{"formula": "CoHfSi4", "sg": "Amm2", "xc": "PW91", "remark": "doubtful: it includes the strain energy of another functional's geometry", "formation enthalpy [eV per atom]": -0.21}
{"formula": "CdPb3Sn2Te6", "sg": "Amm2", "xc": "PBE", "formation enthalpy [eV per atom]": -0.34}
{"formula": "AgAlCu2Li4", "sg": "R-3m", "xc": "MACE-MPA-0 (machine-learned potential)", "formation enthalpy [eV per atom]": -0.08}
{"formula": "Al3Au2Ga3Ir2", "sg": "Pm", "xc": "PET-MAD-S 1.6 (machine-learned potential)", "formation enthalpy [eV per atom]": -0.54}
{"formula": "InGa3O6", "sg": "Cm", "xc": "MACE-MPA-0 (machine-learned potential)", "formation enthalpy [eV per atom]": -1.93}
{"formula": "F8PdPt", "sg": "C2", "xc": "PBEsol", "remark": "doubtful: it includes the strain energy of another functional's geometry", "formation enthalpy [eV per atom]": -1.20}
{"formula": "B4Fe2Ta", "sg": "Immm", "xc": "PET-OMat-S (machine-learned potential)", "formation enthalpy [eV per atom]": -0.50}
{"formula": "GaB2N3", "sg": "R32", "xc": "r²SCAN+D3(BJ)", "formation enthalpy [eV per atom]": -0.58}
{"formula": "Hf3Ti3N4O6", "sg": "Cm", "xc": "r2SCAN", "formation enthalpy [eV per atom]": -2.85}
{"formula": "AlGa3InSb5", "sg": "R3m", "xc": "LDA", "remark": "doubtful: it includes the strain energy of another functional's geometry", "formation enthalpy [eV per atom]": -0.11}
{"formula": "W2SnMoSe4Te4", "sg": "Cm", "xc": "rev-vdW-DF2", "formation enthalpy [eV per atom]": -0.17}
{"formula": "Ga2AlP3", "sg": "P3m1", "xc": "PBEsol", "formation enthalpy [eV per atom]": -0.46}
{"formula": "Ba2ScTaO6", "sg": "Pmm2", "xc": "PBEsol", "formation enthalpy [eV per atom]": -3.27}
{"formula": "AlB2N3", "sg": "Cmc21", "xc": "PBEsol", "formation enthalpy [eV per atom]": -1.13}
{"formula": "GeO8SiZn4", "sg": "I-4", "xc": "SevenNet-l3i5+D3(BJ) (machine-learned potential)", "formation enthalpy [eV per atom]": -1.82}
{"formula": "Al7GaP8", "sg": "R3m", "xc": "PBE", "remark": "doubtful: it includes the strain energy of another functional's geometry", "formation enthalpy [eV per atom]": -0.61}
{"formula": "C2TaZr", "sg": "R-3m", "xc": "PET-OMat-S (machine-learned potential)", "formation enthalpy [eV per atom]": -0.81}
{"formula": "Mg7IrCo4", "sg": "Cm", "xc": "PBE", "formation enthalpy [eV per atom]": 0.13}
{"formula": "potarite (HgPd)", "xc": "PBE", "formation enthalpy [eV per atom]": -0.19, "lab value": "formation enthalpy = -11.3 kcal/mol"}
{"formula": "CuGaO2", "sg": "R3m", "xc": "r2SCAN", "remark": "doubtful: it includes the strain energy of another functional's geometry", "formation enthalpy [eV per atom]": -1.19}
{"formula": "BaFe2O5Sc", "sg": "P4/nmm", "xc": "PBE+U", "formation enthalpy [eV per atom]": -2.50}
{"formula": "Mg2Y", "sg": "P63/mmc", "xc": "LDA", "formation enthalpy [eV per atom]": 0.03}
{"formula": "AsBaNi2Sb", "sg": "I4mm", "xc": "PBE", "remark": "doubtful: it includes the strain energy of another functional's geometry", "formation enthalpy [eV per atom]": -0.56}
{"formula": "SrFe2As2O8", "sg": "R-3", "xc": "PBE+U", "formation enthalpy [eV per atom]": -1.89}
{"formula": "anatase-type O2Sn", "xc": "r2SCAN", "formation enthalpy [eV per atom]": -1.87, "lab value": "O2Sn (tetragonal, P42/mnm): formation enthalpy = -580.7 kJ/mol (298 K)"}
{"formula": "Co4NbSi4Zr", "sg": "C2/m", "xc": "PBEsol", "formation enthalpy [eV per atom]": -0.76}
{"formula": "wurtzite ClCu", "sg": "P63mc", "xc": "PBEsol", "formation enthalpy [eV per atom]": -0.42, "lab value": "ClCu (zincblende, F-43m): formation enthalpy = -134.7 kJ/mol (298 K)"}
{"formula": "AlB2N2P", "sg": "Cm", "xc": "PBE+D3", "remark": "doubtful: it includes the strain energy of another functional's geometry", "formation enthalpy [eV per atom]": -0.57}
{"formula": "ScAlO3", "sg": "I4/mcm", "xc": "MS2", "remark": "doubtful: it includes the strain energy of another functional's geometry", "formation enthalpy [eV per atom]": -3.32}
{"formula": "CoFe2Pt", "sg": "Pmmm", "xc": "SevenNet-l3i5 (machine-learned potential)", "formation enthalpy [eV per atom]": -0.19}
{"formula": "AlGaZn", "sg": "R-3m", "xc": "RPBE", "remark": "doubtful: it includes the strain energy of another functional's geometry", "formation enthalpy [eV per atom]": 0.15}
{"formula": "CdPbSSe", "sg": "P3m1", "xc": "PET-MAD-S 1.6 (machine-learned potential)", "formation enthalpy [eV per atom]": -0.61}